First-principles data

Formula; Space group; Theory; Result
VPt12Sn3; P4/mmm; DFT-r2SCAN; "average Bader charge of V 1.45 e; average Bader charge of Pt -0.43 e; average Bader charge of Sn 1.23 e"
YIrCu₄; #216; DFT-r2SCAN; "PDOS(EF) of yttrium 4d orbitals per eV per atom of Y 1.29; PDOS(EF) of iridium 5d orbitals per eV per atom of Ir 0.87; PDOS(EF) of copper 3d orbitals per eV per atom of Cu 0.17"
AgIn2; I41/amd; DFT-r2SCAN; "electric field gradient Vzz at Ag -0.83 ×10²¹ V/m²; electric field gradient asymmetry η at the silver nucleus 0.00; electric field gradient Vzz at In -1.98 ×10²¹ V/m²; electric field gradient asymmetry η at the indium nucleus 0.31; magnitude of e²qQ/h at the In site 37.0 MHz; In NQR frequency ν_NQR (highest line) 6.12 MHz"
Sc₄Pt₃Cu; #6; DFT-r2SCAN; "interband contribution to ε2 at 0.5 eV 67; interband contribution to ε2 at 0.75 eV 56; interband contribution to ε2 at 1 eV 38; interband contribution to ε2 at 1.25 eV 23; interband contribution to ε2 at 1.5 eV 15; interband contribution to ε2 at 2 eV 15"
YMg3Pt2; Pmc21; DFT-r2SCAN; "PDOS(EF) of yttrium 4d orbitals per eV per atom of Y 0.85; PDOS(EF) of platinum 5d orbitals per eV per atom of Pt 0.14"
CuAlTeO6; P42nm; DFT-r2SCAN; "calculated direct gap Eg^dir 1.04 eV; calculated Eg^SOC 0.93 eV"
ZrNbAl4; F-43m; DFT-r2SCAN; "average Bader charge of Zr 1.11 e; average Bader charge of Nb 0.17 e; average Bader charge of Al -0.32 e"
Ni₄Pt₅Ag; #123; DFT-r2SCAN; "electric field gradient Vzz at Ag -2.60 ×10²¹ V/m²; electric field gradient asymmetry η at the silver nucleus 0.00"
Sr₃MnO₅; #140; r²SCAN+U; "Mn–O nearest-neighbor distance 1.77 Å; Sr–O nearest-neighbor distance 2.47 Å"
LaIrO₅; #2; DFT-r2SCAN; worst-axis resistivity scaling figure of merit ρ0 × λ 404 ×10⁻¹⁶ Ω m²
SrZn₂MnF₈; #82; r²SCAN+U; "average Bader charge of Sr 1.72 e; average Bader charge of Zn 1.49 e; average Bader charge of Mn 1.70 e; average Bader charge of F -0.80 e"
BaMn₂Si₂O₇; #15; DFT-HSE06; calculated band gap Eg 4.11 eV